reaction Ru(CH3)Cp(CO)2* → Ru(CH3)(CO)2* + (Cp)* on Ru(0001) precovered with 7.5 NH per nm², A = 1.59 nm²; harmonic transition-state theory on RPBE//rev-vdW-DF2 (remark: the layer has a lower arrangement that the search missed; DFT didn't follow the whole path; an earlier saddle may be higher; may be too fast, as any rise to the separated fragments isn't counted); log₁₀ of the reaction probability per gas-surface collision at 300 °C, without blocking by the layer -29.4
MoO₂F₂(a) → MoOF₂(a) + O(a) on the Mo(110) surface with a preadsorbed aluminum density of 14.3 atoms/nm², A = 1.12 nm²; harmonic transition-state theory on RPBE//rev-vdW-DF2 (remark: may be too fast, as any rise to the separated fragments isn't counted); log10 of the fraction of gas-phase collisions with the surface that lead to reaction at 300 °C 0.0
reaction Ir(EtCp)(chd)* → Ir(chd)* + (EtCp)* on Ir(211) precovered with 5.5 H per nm², 1.82 nm² cell, chd: 1,3-cyclohexadiene; harmonic transition-state theory on rev-vdW-DF2 (remark: this method missed its lab check on clean surfaces' barriers; may be too fast, as any rise to the separated fragments isn't counted); log₁₀ of the reaction probability per gas-surface collision at 300 °C, without blocking by the layer 0.0
reaction Rh(acac)(cod)* → Rh(cyclo[CH2CH2CHCHCH2CHCHCH])(acac)* + H* on Rh(211) precovered with 11.2 H per nm², 1.78 nm² cell, acac: acetylacetonate, cod: 1,5-cyclooctadiene; harmonic transition-state theory on r2SCAN+rVV10//rev-vdW-DF2 (remark: the same calculation in rev-vdW-DF2 missed its lab check on clean surfaces' barriers; any barrier to entering the layer is left out; the slab's lower magnetic state isn't used; may be too fast, as any rise to the separated fragments isn't counted); log₁₀ of the reaction probability per gas-surface collision at 300 °C, without blocking by the layer 0.0